[GGA-PBEsol] K2PdBrCl3 (Amm2): mean clamped-ion dielectric constant = 2.937, directionally averaged long-wavelength refractive index = 1.714
[DFT-LDA] ordered Zr0.5Ti0.5Si (No. 11): cell volume per atom = 15.6 A^3/atom
[PET-OMAD-S (machine-learned potential)] rock-salt ScC (No. 225): formation energy from the elements = -0.22 eV atom⁻¹
[HSE06@PBE] AlN, Ga_Al, on 1 of 18 sublattice sites: calculated largest Eg near the Fermi energy = 5.380 eV, calculated electronic gap between occupied and empty levels = 5.380 eV [experimental value: undoped AlN (wurtzite, P63mc): band gap 6.02 eV (298 K)]
[GGA-PBE] LiC6 (P6/mmm), (10-10) surface, 14.9 Å film: calculated energy gap = 0.00 eV [experimental value: bulk LiC6 (P6/mmm): band gap 0 eV (a metal, no gap)]
[DFT-LDA] MoPBr, neutral P_Br in a sheet, 36-site supercell, all Δμ = 0 relative to the elemental phases (remark: doubtful: it includes the strain energy of another functional's geometry): formation energy E_f = 0.26 eV
[GGA-PBEsol] MnFe2Co (No. 99): lowest zone-center optical phonon frequency (negative if imaginary) = 206.1 cm⁻¹
[HSE06@PBE] LiSiNO (No. 29): calculated minimum direct band gap = 6.857 eV
[r²SCAN] B2 RuAl (Pm-3m), neutral H interstitial, 32-atom cell: maximum atomic displacement in the host lattice = 0.113 Å
[GGA-PBE] NaLiNb2O6 (No. 146): unit-cell parameter a = 5.396 Å, unit-cell parameter c = 14.01 Å
[LAK] γ-LiAlO2, (001)-oriented surface, film 4.7 angstroms in thickness: electron affinity χ = 2.42 eV
[DFT-LDA] GeIn2Te4, neutral Ge-on-In antisite in a sheet, 28-atom cell, from the pure elements (remark: doubtful: it includes the strain energy of another functional's geometry): formation energy E_f = 0.68 eV
[r2SCAN+D3(BJ)] WMoS3Se (No. 156), Fe_Mo, on 1 of 4 sublattice sites: unit-cell parameter a = 3.206 Å, unit-cell parameter c = 12.43 Å, mean dopant-site bond length (CN = 6) = 2.353 Å, atomic volume change ΔΩ/Ω0 = -0.356 %
[PET-OMat-S (machine-learned potential)] Ru2Al3 (No. 139), (001)-oriented surface, film 21.5 angstroms in thickness: specific surface energy = 1.16 J/m^2
[DFT-LDA] Hf2TiSnS8 (No. 8): calculated energy gap = 0.16 eV
[vdW-DF-cx] CdHgSSe (P3m1), (11-20) surface, 6.5 Å film: calculated energy gap = 1.66 eV